Simulation summary

When Cu6BaAs2 (space group #123) is calculated with DFT-r2SCAN, the D(E) averaged from about 0.2 eV below to about 0.2 eV above E_F is 0.291 states/eV per atom.

We ran TASK on AgPd2Cr (space group #123) (under 16 GPa pressure) and found that its D(E) averaged from about 0.2 eV below to about 0.2 eV above E_F is 0.590 states/eV per atom, its mean magnitude of the group velocity on the Fermi surface is 4.610 10⁵ m/s, its DOS spin polarization near E_F is 58.31 % and its maximum local spin moment is 3.803 μB.

We ran LDA (VWN) on CoPt2Cu3 (space group Pmmm) (+1.5% biaxial strain in the (001) plane) and found that its D(E) averaged from about 0.2 eV below to about 0.2 eV above E_F is 0.756 states/eV per atom, its DOS spin polarization near E_F is -47.14 % and its maximum local spin moment is 1.831 μB.

We ran DFT (LDA) on VTe2 (space group #186) (under 2 GPa pressure) and found that its D(E) averaged from about 0.2 eV below to about 0.2 eV above E_F is 0.910 states/eV per atom.

We ran DFT-HSE06 on Sn2TaS2Se4 (space group #12) and found that its D(E) averaged from about 0.2 eV below to about 0.2 eV above E_F is 0.106 states/eV per atom.

We ran DFT-r2SCAN on Fe2Si (space group #189) (under 6 GPa pressure) and found that its D(E) averaged from about 0.2 eV below to about 0.2 eV above E_F is 0.519 states/eV per atom, its DOS spin polarization near E_F is -63.12 % and its maximum local spin moment is 2.515 μB.

We ran DFT-r2SCAN on Sn4CdS2Te3 (space group #139) (at the lattice parameters of PbSn4S2Te3) and found that its D(E) averaged from about 0.2 eV below to about 0.2 eV above E_F is 0.212 states/eV per atom.

When Al2PtIrMg4 (space group #187) (+2% biaxial strain parallel to (0001)) is calculated with DFT-HSE06, the D(E) averaged from about 0.2 eV below to about 0.2 eV above E_F is 0.366 states/eV per atom and the half-trace of the in-plane stress tensor (compression negative) is 4.538 GPa.

When RuTa (space group #129) is calculated with DFT-PBEsol, the D(E) averaged from about 0.2 eV below to about 0.2 eV above E_F is 0.897 states/eV per atom and the mean magnitude of the group velocity on the Fermi surface is 3.131 10⁵ m/s.

We ran DFT-HSE06 on TaN (space group #189) (+3% [1-100] uniaxial strain, lateral dimensions fixed) (remark: doubtful: the average over energy may be far from the value at the Fermi level itself, and can even change the other way) and found that its D(E) averaged from about 0.2 eV below to about 0.2 eV above E_F is 0.068 states/eV per atom.

When MoSnSe4 (space group #12) is calculated with DFT-HSE06, the D(E) averaged from about 0.2 eV below to about 0.2 eV above E_F is 0.433 states/eV per atom.

We ran DFT (LDA) on MnBi2FeO6 (space group R-3) and found that its D(E) averaged from about 0.2 eV below to about 0.2 eV above E_F is 0.441 states/eV per atom, its DOS spin polarization near E_F is -99.76 % and its maximum local spin moment is 3.491 μB.